Simulation summary

r2SCAN+U+rVV10 run on trigonal cesium silver nickel chloride (CsAgNiCl6) (space group P312, No. 149) finished: electron mass m* in the basal (ab) plane = 8.8 m_e
r²SCAN run on monoclinic rubidium silver beryllium fluoride (RbAgBe2F6) (space group C2/c, No. 15) finished: effective mass of electrons along the ab-plane normal = 0.71 m_e, m_e* along b = 0.88 m_e, electron effective mass along a = 0.93 m_e
r2SCAN+U run on orthorhombic MnAlGeO5 (space group Pnnm, No. 58) finished: electron effective mass along c = 1.3 m_e, m_e* along b = 16 m_e, electron effective mass along a = 17 m_e
r²SCAN run on monoclinic lithium bismuth neptunium selenide (Li3Bi2NpSe6) (space group C2/m, No. 12) finished: electron effective mass at 3° from the a axis = 0.47 m_e, m_e* along b = 0.51 m_e, electron effective mass in a direction tilted 3 degrees from the perpendicular to the ab plane = 5.1 m_e
r2SCAN+rVV10 run on triclinic C16H22N4NiO10S2 (space group P-1, No. 2) finished: m_e* at 7° from c = 25 m_e
r2SCAN+U run on orthorhombic rubidium gadolinium manganese oxide (RbGdMnO3) (space group Cmcm, No. 63) finished: electron effective mass along a = 0.48 m_e, m_e* along b = 0.57 m_e, electron effective mass along c = 0.60 m_e
r²SCAN run on trigonal potassium indium tungsten oxide (KInW2O8) (space group P-3m1, No. 164) finished: electron mass m* in the basal (ab) plane = 3.7 m_e, electron effective mass along c = 6.6 m_e
r2SCAN+rVV10 run on monoclinic bismuth cadmium sulfide (Bi2CdS4) (space group C2/m, No. 12) finished: m_e* along b = 0.18 m_e, m_e* at 2° from c = 0.32 m_e, effective electron mass at 2° to the a* axis = 0.85 m_e